Computed values

| Formula | Symmetry | System | Theory | Result |
|---|---|---|---|---|
| CoMn7 | No. 47 | - | DFT (PBE) | volume 11.3 A^3/atom |
| cubic CsO4Cl | F-43m | +2.4% biaxial strain in the (001) plane | GW (G0W0@PBEsol) | calculated minimum direct band gap 8.555 eV |